Simulation summary

r²SCAN predicts that Cs4SrU3O12 in Im-3m has a distance to the next valence band of 0.00 eV.
r²SCAN gives WFe5Al2 in I4/mmm a volume of 13 Å³/atom.
r²SCAN predicts that Al4ZnPd3Ca2 in P-4m2 has a volume of 19 Å³/atom.
r²SCAN predicts that Au8Pd in I4/mmm has a nearest neighbours (Au–Au) of 2.85 Å and a nearest neighbours (Pd–Au) of 2.86 Å.
r²SCAN gives Cu2Pt3Pd7 in P2/m a mean Bader charge (Pd) of 0.01 e, a mean Bader charge (Pt) of -0.24 e and a mean Bader charge (Cu) of 0.33 e.
r²SCAN gives InNb2C MAX phase in P6_3/mmc a mean Bader charge (Nb) of 1.21 e, a mean Bader charge (In) of -0.54 e and a mean Bader charge (C) of -1.89 e.
r²SCAN predicts that Ga4Ir5Nb in P4/mmm has a nearest neighbours (Ir–Ga) of 2.59 Å and a nearest neighbours (Nb–Ir) of 2.83 Å.
r²SCAN predicts that Sn4Ir2Rh in C2/m has an absorption of a small sphere in water (400 to 700 nm) of 15 μm²/μm³ and an absorption of a small sphere in water (700 to 1350 nm) of 5.7 μm²/μm³.
r²SCAN gives InHg in R-3m a resistivity times mean free path along worst axis of 8.98 ×10⁻¹⁶ Ω m².
r²SCAN gives WCrMn in Imma a volume of 13 Å³/atom.
r²SCAN predicts that wurtzite-stannite Cu2HgGeS4 in Pmn21 has an electron density of states mass of 0.10 m_e, an effective density of conduction states at 300 K of 8.3e+17 per cm³, a distance to the next conduction band of 0.65 eV, a hole mass of 1.1 m_e, a hole density of states mass of 1.3 m_e and an effective density of valence states at 300 K of 3.8e+19 per cm³.
r²SCAN predicts that Al2Pd3Mn in P4/mmm has a reflectance (450 nm) of 47 %, a reflectance (550 nm) of 55 %, a reflectance (633 nm) of 55 % and a reflectance (650 nm) of 57 %.
r²SCAN predicts that Co2Ta3Zr in Fmm2 has a permittivity at 633 nm (ε1) of -3.9 and a permittivity at 633 nm (ε2) of 28.
r2SCAN+rVV10 gives La3ZrSb5 in P63/mcm a permittivity at 633 nm (ε1) of 6.0 and a permittivity at 633 nm (ε2) of 19.
r²SCAN predicts that PdCaSr3 in Cm has an elastic constant (C11) of 28.5 GPa, an elastic constant (C12) of 12.3 GPa, an elastic constant (C13) of 9.7 GPa, an elastic constant (C22) of 38.1 GPa, an elastic constant (C23) of 14.2 GPa and an elastic constant (C33) of 24.7 GPa.
r²SCAN predicts that PdNiV2 in P4/mmm has a quadrupole coupling size (Ni) of 3.38 MHz, a highest NQR line (Ni) of 1.69 MHz, a field gradient Vzz (Pd) of 3.65 ×10²¹ V/m², a field gradient's asymmetry (Pd) of 0.00, a quadrupole coupling size (Pd) of 58.3 MHz and a highest NQR line (Pd) of 17.5 MHz.